[PBEsol] Ag3In3N2Bi2 [P4mm]: D(E) averaged from about 0.2 eV below to about 0.2 eV above EF = 0.399 states/eV per atom
[PBE+D3(BJ)] rock-salt InSe [#225]: D(E) averaged from about 0.2 eV below to about 0.2 eV above EF = 0.490 states/eV per atom, mean Fermi speed = 8.586 10⁵ m/s, G_Hill = 16.96 GPa, polycrystalline Young's modulus (Hill) = 46.21 GPa, total energy with respect to the R3m structure = 29.72 meV/atom, Poisson's ratio νH in the Hill approximation = 0.363
[PBEsol] hexagonal Ta2VN3 [#174], uniaxial [1-100] strain of +0.8% (remark: doubtful): D(E) averaged from about 0.2 eV below to about 0.2 eV above EF = 0.189 states/eV per atom
[PBE] GaPb3 [Fm-3m]: D(E) averaged from about 0.2 eV below to about 0.2 eV above EF = 0.636 states/eV per atom
[PBEsol] cubic CaPbO3 [#221] (remark: doubtful): D(E) averaged from about 0.2 eV below to about 0.2 eV above EF = 0.077 states/eV per atom
[PBEsol] cubic PdCuAuBi [#216], under 5 GPa: D(E) averaged from about 0.2 eV below to about 0.2 eV above EF = 0.252 states/eV per atom, mean Fermi speed = 8.824 10⁵ m/s
[LAK] cubic SrRuO3, under 7.5 GPa (remark: doubtful): D(E) averaged from about 0.2 eV below to about 0.2 eV above EF = 0.214 states/eV per atom
[WC] bcc Bi: D(E) averaged from about 0.2 eV below to about 0.2 eV above EF = 0.643 states/eV per atom, mean Fermi speed = 13.71 10⁵ m/s
[PBEsol] ThPt5 [P6/mmm], on the lattice of ThCo5 (remark: doubtful): D(E) averaged from about 0.2 eV below to about 0.2 eV above EF = 0.494 states/eV per atom
[LDA] FeNiTe2 [P-3m1], -3% biaxial strain in the (10-10) plane: D(E) averaged from about 0.2 eV below to about 0.2 eV above EF = 0.935 states/eV per atom, mean Fermi speed = 3.049 10⁵ m/s, energy difference ΔE with respect to the unstrained lattice = 21.81 meV/atom, direction-averaged in-plane stress σip (positive for tension) = -7.204 GPa
[PBE] monoclinic LaYRu4Sb4 [#12], uniaxial strain ∥ [001]: +1.5%, transverse dimensions constant: D(E) averaged from about 0.2 eV below to about 0.2 eV above EF = 0.482 states/eV per atom, energy difference ΔE with respect to the unstrained lattice = 2.392 meV/atom, uniaxial stress (tension positive) = 2.490 GPa
[r2SCAN] beta-FeB [Pnma], no spin: D(E) averaged from about 0.2 eV below to about 0.2 eV above EF = 0.900 states/eV per atom